Simulation summary

Task: estimate the DFT (PBEsol) result for Ni interstitial migration in sinoite (Si2N2O) (path: the lowest for long-range travel along one line, charge +1) (remark: a rival form or path lies close; the supercell may bias an open shell's anisotropy; not checked against measurements).
Answer: lowest principal value of the elastic dipole difference, saddle point minus orientation-averaged ground state (positive = expansive) 1.1 eV, intermediate principal component of the activation elastic dipole, saddle point minus orientation-averaged ground state (positive if it expands the crystal) 2.9 eV and ΔP_max, largest principal elastic dipole of the transition state after subtracting the orientation-averaged ground-state dipole (positive for dilatation of the crystal) 6.1 eV

Q: What does harmonic transition-state theory on r2SCAN+rVV10//rev-vdW-DF2 give for the reaction Rh(acac)(cod)* → Rh(CH3C(O)CHC(CH2)O)(cod)* + H* on Rh(111) precovered with 11.4 Al per nm² (1.57 nm² cell, acac: acetylacetonate, cod: 1,5-cyclooctadiene) (remark: the same calculation in rev-vdW-DF2 missed its lab check on clean surfaces' barriers; a bond is so stretched that an adsorbate may be little more than its pieces; the layer has a lower arrangement that the search missed; the surface itself rearranges; the search may have missed a lower arrangement of the layer; the slab's lower magnetic state isn't used; may be too fast, as any rise to the separated fragments isn't counted)?
A: The log₁₀ of the forward rate constant kf (s⁻¹) at 200 °C is 0.5, the log₁₀ of the forward rate constant kf (s⁻¹) at 300 °C is 2.6 and the log₁₀ of the forward rate constant kf (s⁻¹) at 400 °C is 4.1.